Simulation summary

| Crystal | Case | Method | Remark | Energy of adsorption, negative when adsorption is favorable [eV] |
|---|---|---|---|---|
| NiCp2 adsorbed on amorphous HfO2 with 6.7 OH per nm² | molecular adsorption, coverage 0.84 nm⁻² | RPBE-D3//r2SCAN+rVV10 | not checked against measurements; one small patch, and a learned potential made the glass | -1.08 |